Relaxed structures from a DFT study of interstitial H in amorphous In-Ga-Zn oxide (In:Ga:Zn = 1:3:6)

They can include metastable forms and reference structures, such as a clean host or a free molecule. Learned potentials proposed many of the starting structures, and made any amorphous part.

A periodic cell (Ga21HIn7O84Zn42, charge +1), relaxed in r2SCAN:
155
Lattice="12.533 0 0 0 12.533 0 0 0 12.533" pbc="T T T"
Zn 12.213 8.689 0.04
Zn 10.747 2.587 0.18
Ga 12.404 5.523 0.197
Ga 5.666 9.833 0.151
Zn 9.818 10.363 0.326
Zn 8.156 0.645 0.378
O 1.666 5.14 0.39
In 8.253 4.475 0.531
Zn 2.701 11.112 0.552
O 6.209 4.93 0.749
O 3.778 7.51 0.9
O 8.249 9.445 0.933
O 11.689 10.441 0.88
O 11.47 4.198 1.064
O 8.428 2.499 1.241
O 12.06 7.092 1.215
O 11.214 1.032 1.263
Zn 4.76 0.94 1.491
Zn 2.709 6.092 1.633
O 1.888 9.678 1.595
O 6.705 0.3 1.718
O 3.104 12.507 1.846
O 5.147 10.062 1.887
O 8.857 5.701 2.135
Zn 10.458 6.664 2.176
Zn 5.415 4.217 2.302
Zn 0.271 10.384 2.456
Zn 7.249 1.899 2.706
O 5.096 2.401 2.74
In 3.477 8.901 2.656
Zn 8.056 8.857 2.705
Zn 12.108 4.051 2.902
Zn 6.051 11.445 2.895
Ga 11.416 0.839 3.042
O 4.06 5.357 3.043
Zn 0.312 7.376 3.08
O 0.304 12.2 3.21
O 2.113 6.971 3.332
O 9.79 8.153 3.279
Ga 2.141 12.396 3.393
O 11.651 5.877 3.642
O 9.741 0.334 3.687
O 1.322 3.998 3.802
O 7.147 7.501 3.847
O 11.385 2.494 3.908
O 6.733 4.835 3.852
Ga 8.222 5.978 3.852
O 12.493 9.139 3.924
O 7.509 10.443 3.853
Zn 5.337 6.487 4.096
H 7.064 3.935 4.171
Ga 2.522 5.291 4.177
O 5.107 0.114 4.334
Ga 4.263 1.815 4.299
O 4.512 8.328 4.314
O 2.583 10.82 4.325
O 2.483 1.377 4.374
O 7.64 2.486 4.483
Ga 8.974 11.438 4.462
Zn 9.549 2.217 4.615
Ga 10.778 8.841 4.613
Zn 0.999 2.564 5.058
O 9.295 5.461 5.344
In 6.402 8.963 5.303
Zn 1.256 9.782 5.33
Ga 11.164 5.861 5.401
O 10.088 10.321 5.431
O 4.649 3.03 5.62
Zn 3.806 11.433 5.663
Zn 6.386 12.371 5.726
O 3.154 5.52 5.862
O 11.218 7.624 5.927
Zn 3.602 7.464 6.003
O 8.262 12.123 6.019
Zn 6.515 2.834 6.067
O 5.602 7.098 6.181
O 5.488 10.658 6.213
O 0.003 1.273 6.292
O 11.854 4.632 6.501
O 2.19 8.557 6.503
O 9.498 2.678 6.619
O 1.906 3.244 6.936
Ga 3.642 3.93 6.932
O 7.131 4.465 6.937
Ga 8.973 4.463 6.946
O 7.783 9.3 6.894
O 0.234 10.496 6.923
O 3.443 0.217 7.031
Zn 11.437 2.733 7.073
O 6.414 1.194 7.244
Ga 9.234 10.646 7.242
Zn 11.696 8.767 7.349
Ga 12.175 12.228 7.278
Zn 1.918 1.347 7.407
Ga 6.091 5.905 7.431
In 8.556 0.899 7.643
O 10.399 12.154 7.752
Zn 0.748 4.601 7.88
Zn 6.437 10.495 7.936
Ga 4.735 0.951 8.091
O 4.567 5.148 8.143
Zn 1.685 9.26 8.139
O 10.052 9.279 8.283
Zn 8.368 8.255 8.426
O 4.169 2.627 8.47
O 9.428 5.112 8.648
O 7.974 11.493 8.617
O 0.713 0.444 8.696
O 11.982 3.388 8.845
O 7.033 6.753 8.832
O 0.017 8.369 9.036
O 5.17 9.586 8.976
O 1.595 5.826 9.115
O 9.279 1.666 9.359
Zn 3.444 6.04 9.505
O 2.351 10.354 9.473
O 4.791 12.382 9.625
Zn 5.106 3.725 9.703
Ga 7.991 5.439 9.783
Zn 0.249 2.026 9.917
O 7.026 3.875 9.919
Ga 4.067 10.628 9.936
Zn 10.782 4.364 9.999
Zn 5.961 8.23 10.05
Zn 11.037 9.471 9.975
Zn 0.995 11.539 9.989
Zn 10.342 0.194 10.093
Ga 0.497 6.936 10.102
O 7.877 9.018 10.152
O 11.652 11.247 10.438
Ga 8.21 2.569 10.5
Zn 8.014 10.967 10.521
O 4.2 7.416 10.556
O 1.832 2.556 10.825
O 4.164 4.767 11.037
O 11.866 5.731 10.959
Ga 5.694 0.3 11.205
O 11.481 1.429 11.205
O 7.167 1.337 11.301
O 9.482 3.598 11.417
Zn 2.438 4.131 11.532
O 8.25 6.035 11.498
O 1.118 7.93 11.527
Zn 2.624 1.14 11.689
O 10.417 8.739 11.656
O 6.409 11.189 11.664
Zn 2.929 8.379 11.807
O 3.933 10.146 11.79
O 9.258 11.928 11.805
In 8.425 8.039 11.925
O 1.52 12.117 11.858
O 6.247 8.145 12.134
O 4.425 1.15 12.16
In 5.114 6.325 12.238
In 12.007 12.286 12.385

A periodic cell (Ga21HIn7O84Zn42, charge +1), relaxed in HSE06:
155
Lattice="12.533 0 0 0 12.533 0 0 0 12.533" pbc="T T T"
Zn 12.195 8.673 0.03
Ga 5.619 9.833 0.127
Zn 10.733 2.592 0.201
Ga 12.417 5.521 0.193
Zn 9.842 10.36 0.285
Zn 8.13 0.647 0.37
O 1.673 5.143 0.389
In 8.233 4.481 0.519
Zn 2.699 11.112 0.573
O 6.198 4.934 0.731
O 3.784 7.498 0.891
O 11.707 10.441 0.867
O 8.351 9.372 0.961
O 11.491 4.2 1.068
O 8.416 2.511 1.216
O 12.056 7.084 1.218
O 11.187 1.011 1.265
Zn 4.759 0.967 1.492
Zn 2.72 6.082 1.637
O 1.912 9.68 1.631
O 6.697 0.307 1.722
O 5.137 10.061 1.869
O 3.107 12.521 1.851
O 8.843 5.693 2.108
Zn 10.482 6.579 2.176
Zn 5.445 4.246 2.324
Zn 0.274 10.381 2.458
In 3.501 8.87 2.636
Zn 7.252 1.914 2.698
O 5.105 2.424 2.741
Zn 8.065 8.84 2.724
Zn 12.134 4.026 2.909
Zn 6.056 11.438 2.882
Ga 11.412 0.83 3.04
O 4.072 5.366 3.051
Zn 0.313 7.364 3.088
O 0.312 12.21 3.178
O 2.111 6.954 3.326
O 9.695 7.937 3.423
Ga 2.141 12.409 3.394
O 9.754 0.315 3.704
O 11.677 5.849 3.654
O 1.351 3.985 3.798
O 6.787 4.879 3.844
Ga 8.274 6.068 3.843
O 7.515 10.44 3.839
O 11.384 2.479 3.897
O 7.098 7.52 3.851
O 12.431 9.123 3.903
Zn 5.346 6.481 4.124
H 7.116 3.992 4.162
Ga 2.534 5.285 4.175
O 5.115 0.123 4.327
Ga 4.277 1.822 4.293
O 4.491 8.333 4.315
O 2.501 1.384 4.368
O 2.546 10.857 4.358
O 7.655 2.497 4.472
Ga 8.972 11.427 4.464
Zn 9.556 2.208 4.623
Ga 10.744 8.775 4.631
Zn 1.034 2.57 5.077
In 6.38 8.963 5.303
Zn 1.222 9.788 5.318
O 9.306 5.471 5.353
Ga 11.173 5.841 5.408
O 10.058 10.272 5.41
O 4.659 3.029 5.62
Zn 3.803 11.453 5.663
Zn 6.385 12.374 5.725
O 3.161 5.516 5.855
O 11.259 7.597 5.942
Zn 3.57 7.47 5.988
O 8.261 12.111 6.015
Zn 6.53 2.844 6.05
O 5.584 7.112 6.188
O 5.486 10.659 6.198
O 0.013 1.279 6.305
O 11.881 4.616 6.493
O 2.166 8.57 6.494
O 9.494 2.681 6.63
O 1.926 3.242 6.95
Ga 3.657 3.927 6.932
O 7.128 4.481 6.93
Ga 8.964 4.467 6.939
O 7.768 9.293 6.885
O 0.216 10.506 6.921
O 3.457 0.232 7.042
Zn 11.437 2.739 7.085
O 6.43 1.196 7.237
Ga 9.223 10.64 7.23
Ga 12.167 12.237 7.281
Zn 1.919 1.34 7.422
Ga 6.087 5.915 7.424
Zn 11.69 8.768 7.353
In 8.564 0.882 7.641
O 10.388 12.147 7.708
Zn 0.759 4.597 7.888
Zn 6.431 10.488 7.919
Ga 4.754 0.964 8.087
O 4.569 5.154 8.136
Zn 1.667 9.289 8.126
O 10.043 9.281 8.27
Zn 8.362 8.259 8.42
O 4.193 2.635 8.469
O 9.421 5.116 8.64
O 7.972 11.484 8.605
O 0.697 0.451 8.702
O 7.032 6.751 8.824
O 11.984 3.396 8.857
O 0.018 8.377 9.037
O 5.174 9.605 8.992
O 1.596 5.844 9.115
O 9.262 1.645 9.361
O 2.35 10.394 9.445
Zn 3.449 6.039 9.502
O 4.798 12.393 9.621
Zn 5.115 3.739 9.704
Ga 7.989 5.441 9.774
Zn 0.243 2.034 9.937
O 7.035 3.876 9.911
Ga 4.058 10.648 9.924
Zn 10.778 4.383 9.996
Zn 5.963 8.236 10.047
Zn 11.039 9.486 9.958
Zn 0.986 11.553 10.002
Ga 0.496 6.945 10.1
Zn 10.319 0.205 10.153
O 7.877 9.008 10.154
Ga 8.21 2.571 10.495
Zn 7.979 10.959 10.51
O 11.643 11.26 10.455
O 4.214 7.412 10.558
O 1.819 2.556 10.862
O 4.168 4.78 11.035
O 11.876 5.74 10.961
Ga 5.686 0.307 11.204
O 11.48 1.431 11.23
O 7.158 1.342 11.288
O 9.47 3.605 11.411
Zn 2.456 4.129 11.541
O 8.239 6.043 11.486
O 1.117 7.935 11.521
O 10.419 8.73 11.624
Zn 2.615 1.144 11.724
O 6.386 11.192 11.67
Zn 2.93 8.365 11.796
O 3.908 10.15 11.774
O 9.225 11.915 11.796
In 8.431 8.035 11.917
O 1.515 12.118 11.875
O 6.25 8.161 12.139
O 4.423 1.153 12.16
In 5.125 6.336 12.23
In 12.021 12.294 12.401
